InGaZnO4 quenched into the amorphous state at 3 K ps⁻¹, O atom (bonded to 1 In, 2 Ga and 1 Zn; 2.96 Å from the defect) at interstitial H (charge -1; as H on metal; nearest metals Zn at 1.6 Å, Zn at 1.8 Å, Ga at 2.8 Å, Ga at 3.0 Å and In at 3.1 Å) / r2SCAN (remark: such values missed their lab check; a learned potential made the glass; usually not the lowest form at this charge) / ¹⁷O quadrupole coupling C_Q (eQV_zz/h): -4.15 MHz / EFG asymmetry parameter η: 0.67